Computed values

| crystal | symmetry | theory | result |
|---|---|---|---|
| monoclinic In<sub>4</sub>Ag<sub>7</sub>AuBi<sub>2</sub>Sb<sub>2</sub> | Cm | r2SCAN meta-GGA | mean Au–neighbor distance (9 nearest neighbors) 2.951 Å; mean Ag–neighbor distance (9 nearest neighbors) 2.990 Å |
| Hf8Ni6CuAu | Cm | r2SCAN meta-GGA | mean Au–neighbor distance (9 nearest neighbors) 2.774 Å; mean Cu–neighbor distance (9 nearest neighbors) 2.676 Å |